First-principles data

The reaction HF(g) → HF(surface, split or whole) on hydroxylated α-Al2O3(1-102), with 4.1 terminal OH and 4.1 bridging OH per nm², after adsorbing 6.6 HF per nm² (1.22 nm² cell) was studied in RPBE//r2SCAN+rVV10 (remark: not checked against measurements; a rebuilt layer, which a real surface needn't reach; the starting surface has a lower form), where its mean energy of reaction for building up this coverage from zero equals -1.33 eV and its incremental reaction energy, averaged from 4.9 per nm² up to this coverage equals -0.82 eV.
Within r2SCAN+rVV10, the reaction F(g) → F(surface) on F adsorbed on clean Si(111)-2×2 (adatom and rest-atom structure), 10.4 atoms/nm² (1.53 nm² cell) (remark: this method missed its lab check on metals; a rebuilt layer, which a real surface needn't reach) is found to have a mean energy of reaction for building up this coverage from zero of -5.56 eV.
Within rev-vdW-DF2//r2SCAN+rVV10, the reaction H2O(g) → O(surface) + H2(g) on Ge(111), with one Cl on each top Ge atom, after adsorbing 21.7 O per nm² (1.25 nm² cell) (remark: r2SCAN+rVV10 missed its lab check on metals; a rebuilt layer, which a real surface needn't reach) is found to have a mean energy of reaction for building up this coverage from zero of 0.05 eV.
Within r2SCAN+rVV10, the reaction 1/2 I2(g) → I(surface) on I-covered 4H-SiC(112̄0) (bare starting surface, 1.9 I nm⁻²) (1.07 nm² cell) (remark: this method missed its lab check on metals) is found to have a mean energy of reaction for building up this coverage from zero of -1.58 eV.
Within RPBE//r2SCAN+rVV10, the reaction O(surface) + F2(g) → 2 F(surface) + 1/2 O2(g) on anatase TiO₂(001) fluorinated with 4.7 terminal F nm⁻², with 4.7 O nm⁻² each exchanged for 2 F (1.28 nm² cell) (remark: not checked against measurements; a rebuilt layer, which a real surface needn't reach) is found to have a mean energy of reaction for building up this coverage from zero of -3.91 eV.
Within rev-vdW-DF2//r2SCAN+rVV10, the reaction Br(g) → Br(surface) on GaAs(110) surface carrying 4.4 adsorbed bromine atoms per nm², with no adsorbates beforehand (1.35 nm² cell) (remark: r2SCAN+rVV10 missed its lab check on metals; a rebuilt layer, which a real surface needn't reach) is found to have a mean energy of reaction for building up this coverage from zero of -2.75 eV.
Within HSE06//r2SCAN+rVV10, the reaction I(g) → I(surface) on InP(110) surface carrying 4.1 adsorbed iodine atoms per nm², with no adsorbates beforehand (1.47 nm² cell) (remark: r2SCAN+rVV10 missed its lab check on metals; a rebuilt layer, which a real surface needn't reach) is found to have a mean energy of reaction for building up this coverage from zero of -2.22 eV.
Within rev-vdW-DF2//r2SCAN+rVV10, the reaction 1/2 Cl2(g) → Cl(surface) on Cl/Ir(100) with 10.2 Cl atoms nm⁻² adsorbed on the originally clean surface (1.18 nm² cell) (remark: r2SCAN+rVV10 missed its lab check) is found to have a mean energy of reaction for building up this coverage from zero of -1.70 eV and an incremental reaction energy, averaged from 6.8 per nm² up to this coverage of -1.01 eV.
The reaction OH(surface) + HBr(g) → Br(surface) + H2O(g) on GaN(0001), with OH on three in four of the top Ga atoms and H2O on the rest, after replacing 8.6 OH per nm² by Br (1.05 nm² cell) was studied in rev-vdW-DF2//r2SCAN+rVV10 (remark: not checked against measurements; a rebuilt layer, which a real surface needn't reach; the polar slab has an unscreened field; the starting surface has a lower form), where its mean energy of reaction for building up this coverage from zero equals -0.32 eV and its incremental reaction energy, averaged from 5.7 per nm² up to this coverage equals 0.18 eV.
Within RPBE//r2SCAN+rVV10, the reaction 1/2 S2(g) → S(surface) on initially clean NiSi(010) (Pnma setting, b the shortest axis) after adsorption of 3.5 S/nm² (1.13 nm² cell) (remark: not checked against measurements; a rebuilt layer, which a real surface needn't reach; the starting surface has a lower form) is found to have a mean energy of reaction for building up this coverage from zero of -2.13 eV and an incremental reaction energy, averaged from 0.9 per nm² up to this coverage of -2.20 eV.
Within RPBE//r2SCAN+rVV10, the reaction F(g) → F(surface) on F/Pd(111) with 22.9 F atoms nm⁻² adsorbed on the originally clean surface (0.79 nm² cell) (remark: r2SCAN+rVV10 missed its lab check; a rebuilt layer, which a real surface needn't reach; r2SCAN+rVV10's magnetism here may be an artefact) is found to have a mean energy of reaction for building up this coverage from zero of -2.54 eV.
The reaction Cl(g) → Cl(surface) on Cl/Rh(100) with 3.5 Cl atoms nm⁻² adsorbed on the originally clean surface (1.15 nm² cell) was studied in RPBE//r2SCAN+rVV10 (remark: r2SCAN+rVV10 missed its lab check), where its mean energy of reaction for building up this coverage from zero equals -3.10 eV.
The reaction OH(surface) + 1/2 Br2(g) → Br(surface) + 1/2 O2(g) + 1/2 H2(g) on β-Si3N4(0001) with 6.0 OH and 6.0 NH per nm², after replacing 0.7 OH per nm² by Br (1.50 nm² cell) was studied in HSE06//r2SCAN+rVV10 (remark: not checked against measurements; the starting surface has a lower form), where its mean energy of reaction for building up this coverage from zero equals 2.49 eV.
Within rev-vdW-DF2//r2SCAN+rVV10, the reaction O(surface) + H2S(g) → S(surface) + H2O(g) on initially bare rutile GeO2(110), after replacing 0.9 O per nm² by S (1.07 nm² cell) (remark: not checked against measurements; sensitive to the slab's thickness) is found to have a mean energy of reaction for building up this coverage from zero of -0.04 eV.
The reaction 1/2 Br2(g) → Br(surface) on rearranged form of bare C54-TiSi2(001), after adsorbing 11.5 Br per nm² (1.57 nm² cell) was studied in RPBE//r2SCAN+rVV10 (remark: not checked against measurements; a rebuilt layer, which a real surface needn't reach), where its mean energy of reaction for building up this coverage from zero equals -1.27 eV and its incremental reaction energy, averaged from 7.7 per nm² up to this coverage equals -0.79 eV.
The reaction 1/2 I2(g) → I(surface) on I/Pt(111) with 11.2 I atoms nm⁻² adsorbed on the originally clean surface (0.80 nm² cell) was studied in RPBE//r2SCAN+rVV10 (remark: r2SCAN+rVV10 missed its lab check; a rebuilt layer, which a real surface needn't reach; r2SCAN+rVV10's magnetism here may be an artefact), where its incremental reaction energy, averaged from 7.5 per nm² up to this coverage equals 0.15 eV.
The reaction HBr(g) → HBr(surface, split or whole) on pristine monoclinic WO₃(001) slab after adding 1.8 HBr per nm² as adsorbate (1.08 nm² cell) was studied in r2SCAN+rVV10 (remark: not checked against measurements), where its mean energy of reaction for building up this coverage from zero equals -0.98 eV and its incremental reaction energy, averaged from 0.9 per nm² up to this coverage equals -1.17 eV.
Within rev-vdW-DF2//r2SCAN+rVV10, the reaction H2O(g) → O(surface) + H2(g) on initially bare Ag(111), after adsorbing 1.2 O per nm² (0.86 nm² cell) (remark: r2SCAN+rVV10 missed its lab check) is found to have a mean energy of reaction for building up this coverage from zero of 1.91 eV.
The reaction Br(g) → Br(surface) on initially bare CoSi2(111), ending in a Si-Co-Si trilayer, after adsorbing 3.6 Br per nm² (1.10 nm² cell) was studied in rev-vdW-DF2//r2SCAN+rVV10 (remark: not checked against measurements), where its mean energy of reaction for building up this coverage from zero equals -2.87 eV.
The reaction 1/2 S2(g) → S(surface) on S/Al(100) with 18.9 S atoms nm⁻² adsorbed on the originally clean surface (1.27 nm² cell) was studied in rev-vdW-DF2//r2SCAN+rVV10 (remark: r2SCAN+rVV10 missed its lab check; a rebuilt layer, which a real surface needn't reach), where its mean energy of reaction for building up this coverage from zero equals -2.60 eV and its incremental reaction energy, averaged from 12.6 per nm² up to this coverage equals -2.65 eV.
Within (RPA+rSE)@PBEsol//r2SCAN+rVV10, the reaction OH(surface) + HBr(g) → Br(surface) + H2O(g) on hydroxylated monoclinic ZrO₂ (001) slab, 7.5 bridging OH per nm², 3.7 OH per nm² replaced by Br (1.07 nm² cell) (remark: not checked against measurements; rSE may overbind here) is found to have a mean energy of reaction for building up this coverage from zero of 0.05 eV.
The reaction HCl(g) → HCl(surface, split or whole) on rearranged form of amorphous SiO2 with OH, after adsorbing 1.4 HCl per nm² (1.45 nm² cell) was studied in RPBE//r2SCAN+rVV10 (remark: not checked against measurements; a rebuilt layer, which a real surface needn't reach; one patch of a glass that a learned potential made), where its incremental reaction energy, averaged from 0.7 per nm² up to this coverage equals -0.20 eV.
The reaction H2O(g) → O(surface) + H2(g) on initially bare Au(111), after adsorbing 27.5 O per nm² (0.87 nm² cell) was studied in RPBE//r2SCAN+rVV10 (remark: r2SCAN+rVV10 missed its lab check; a rebuilt layer, which a real surface needn't reach), where its mean energy of reaction for building up this coverage from zero equals 2.62 eV.
Within RPBE//r2SCAN+rVV10, the reaction 1/2 S2(g) → S(surface) on ZrN(100) surface carrying 1.2 adsorbed sulfur atoms per nm², with no adsorbates beforehand (0.84 nm² cell) (remark: not checked against measurements) is found to have a mean energy of reaction for building up this coverage from zero of -1.96 eV.